{"compound": "bare W(110)", "system": "reaction [C4H7O]* + Mo(cht)(CO)3 → [C4H7O]Mo(cht)(CO)2* + CO (Mo(cht)(CO)3 = tricarbonyl(cycloheptatriene)molybdenum) at a full inhibitor layer of butanal (bound by butanal → C4H7O* + ½ H2; 4.0 per nm²), 1.48 nm² cell", "method": "r2SCAN+rVV10", "remark": "not checked against measurements; a spectator ligand has slipped on or left its metal; an unconfirmed saddle; the top may be a constrained point on the way into the layer", "energy of the transition state with respect to the separated reactants [eV]": 1.64, "activation barrier from the adsorbed state [eV]": 2.21}
{"compound": "bare (0001) face of ruthenium", "system": "reaction [C9H15N2]* + Hf(NMe2)4 → NMe2* + [C9H15N2]Hf(NMe2)3* (Hf(NMe2)4 = tetrakis(dimethylamido)hafnium) at a full inhibitor layer of 1,3-diisopropylimidazol-2-ylidene (bound by IiPr → C9H15N2* + ½ H2; 1.9 per nm²), 1.57 nm² cell", "method": "rev-vdW-DF2//r2SCAN+rVV10", "remark": "not checked against measurements; from a constrained structure, not a true saddle", "energy of the transition state with respect to the separated reactants [eV]": 3.73, "activation barrier from the adsorbed state [eV]": 4.37}
{"compound": "bare TiN(100)", "system": "reaction [C4H10Si]H* + Ru(EtCp)2 → [C4H10Si]Ru(EtCp)* + EtCpH (Ru(EtCp)2 = bis(ethylcyclopentadienyl)ruthenium) at a full inhibitor layer of butylsilane (bound by SiH3(nBu) → SiC4H11* + ½ H2; 5.6 per nm²), 1.78 nm² cell", "method": "optB88-vdW//r2SCAN+rVV10", "remark": "not checked against measurements; from a constrained structure, not a true saddle; other bonds change too", "energy of the transition state with respect to the separated reactants [eV]": 7.25, "activation barrier from the adsorbed state [eV]": 7.88}
{"compound": "a-SiO2 with a surface OH coverage of 4.1 per nm²", "system": "reaction O-[C5H10F3Si]* + MoO2Cl2 → O-MoOCl2(O[C5H10F3Si])* at a full inhibitor layer of (dimethylamino)dimethyl(3,3,3-trifluoropropyl)silane (bound by SiMe2(C2H4CF3)(NMe2) + H* → SiC5H10F3* + C2H7N; 2.1 per nm²), 1.45 nm² cell", "method": "rev-vdW-DF2//r2SCAN+rVV10", "remark": "not checked against measurements; an unconfirmed saddle; one patch of a glass that a learned potential made; the slab has a lower form", "energy of the transition state with respect to the separated reactants [eV]": 1.53, "activation barrier from the adsorbed state [eV]": 1.97}